Computed values

crystal	symmetry	system	functional	remark	result	measured
CaBi2O4	C2/m	point defect Sb(Bi), sublattice concentration 1/8	PBEsol	-	substitution energy E_sub -0.3 eV	-
CoAsTe	P213	-	GW (G₀W₀@r2SCAN)	-	calculated minimum direct energy gap 1.206 eV	-
ZrTi2N3	P-3m1	point defect Hf(Zr), sublattice concentration 1/8	r2SCAN+rVV10	-	substitution energy E_sub 0.0 eV	-
Nb5Ru6Pd	Immm	-	PET-OMat-S (machine-learned potential)	-	Voigt–Reuss–Hill shear modulus 71.15 GPa; E_VRH 193.1 GPa; Hill-averaged Poisson ratio 0.357; polycrystalline longitudinal sound velocity 5.586 km/s; vt (polycrystal) 2.635 km/s; Debye temperature from elastic constants 351.1 K	-
Tl4InBr5 (100) surface	I4/m	5.2 Å slab	PBEsol	-	ionisation energy 5.2 eV	-
La5Si2Te	Fmmm	neutral La vacancy (3-fold site), 32-atom cell	PBEsol+D3(BJ)	-	N(E) within ~0.4 eV of EF 1.046 states/eV per atom	-
D022 VAl3	I4/mmm	point defect Fe(V), sublattice concentration 1/9	PBEsol+DMFT	-	maximum PM-phase persistent d-shell moment 1.403 μB; largest instantaneous d-electron local moment 2.014 μB	-
Sc2Cu3Ga	R-3m	Li substituting for Ga, 1 in 4	SG4	-	substitution energy E_sub 1.6 eV	-
TaW2Mo (110) surface	F-43m	9.0 Å slab	r2SCAN	-	surface energy per unit area 3.2 J/m2	-
SiBiTe3	-	neutral point defect V(Si) in a sheet, 30-atom supercell	r2SCAN	doubtful: the moment doesn't fit the electron count, so bands are partly filled on this k-mesh	total spin magnetic moment of the cell 1 μB; maximum site-projected spin moment 0.051 μB	-
ZrTa2WC4 (100) surface	I-4m2	11.2 Å slab	BEEF-vdW	-	N(E) within ~0.2 eV of EF 0.332 states/eV per atom	-
ordered InAs0.2Sb0.8	C2/m	neutral point defect V(Sb) (site 1 of 2), 30-atom supercell	PBEsol	-	average outward movement of the atoms coordinating the defect site 0.136 angstrom; maximum displacement of a host atom from its unrelaxed position 0.149 angstrom	-
stannite-type Cu2CdSnS4	-	point defect Bi(Cu), sublattice concentration 1/8	PBE0-1/3	-	calculated width of the largest electronic gap close to EF 1.891 eV; calculated ε(lowest unoccupied) − ε(highest occupied) 1.891 eV	undoped Cu2CdSnS4 (tetragonal, I-42m): band gap 1.39 eV
Cu2CdSiSe4	Pmn21	point defect Ta(Cd), sublattice concentration 1/4	r2SCAN+D3(BJ)-ATM	-	total spin magnetic moment of the cell 1.072 μB; maximum site-projected spin moment 0.696 μB	-
HgZn5S6	P3m1	point defect Bi(S) (site 5 of 6), sublattice concentration 1/24	r2SCAN	doubtful: the moment doesn't fit the electron count, so bands are partly filled on this k-mesh	total spin magnetic moment of the cell 0.778 μB; maximum site-projected spin moment 0.194 μB	-
Cr2AgS4 (001) surface	C2/m	5.3 Å slab	LDA	-	work function Φ 5.6 eV	-
PdNb2S6	C2/m	point defect Cl(S) (site 1 of 3), 16.7% Cl doping	r2SCAN+SOC	-	N(E) within ~0.4 eV of EF 0.325 states/eV per atom	-
SrNi2Si2N	I4/mmm	point defect Ca(Sr), sublattice concentration 1/5	vdW-DF	doubtful: it includes the strain energy of another functional's geometry	substitution energy E_sub 0.1 eV	-
TiSiC2 (100) surface	P-4m2	14.3 Å slab	MACE-MPA-0 (machine-learned potential)	-	surface energy per unit area 1.8 J/m2	-
Ta3MoC2	P3m1	neutral C interstitial, 24-atom cell, from the pure elements	PET-OMat-S (machine-learned potential)	-	defect formation enthalpy ΔHf -0.1 eV	-
YRh2As2	P4/nmm	(100) surface, 8.3 Å film	r2SCAN	-	N(E) within ~0.2 eV of EF 0.492 states/eV per atom	-
Ca5GaGe2	I4/mcm	neutral point defect V(Ga), 32-atom supercell	vdW-DF-cx	-	N(E) within ~0.4 eV of EF 0.574 states/eV per atom	-
MnNi3 (0001) surface	P63/mmc	4.0 Å slab	r2SCAN	-	maximum site-projected spin moment 3.952 μB	-
MgCd5Se2Te4	P3m1	point defect Br(Te) (site 3 of 4), sublattice concentration 1/12	HSE06	-	calculated ε(lowest unoccupied) − ε(highest occupied) 0.000 eV	-